Computed values

compound	symmetry	system	functional	volume per atom [Å3/atom]
CdAs2 (cadmium diarsenide)	I4122	-	r2SCANh	25.3
RbKO	R-3m	-	vdW-DF3-opt2	23.3
Ti20Ga15Ge25F	C2	spin polarisation off	r²SCAN	15.9
Ag2GaAlTe4	I-4	-	HSE06	30.8
Sb2SiSe4	R3m	-	vdW-DF-cx	24.4
La4AuBr5	C2/m	-	r2SCAN+rVV10	33.4
SbSiTe3	R-3	-	HSE06+D3	29.8
La3BeScS7	P63	-	r²SCAN	23.1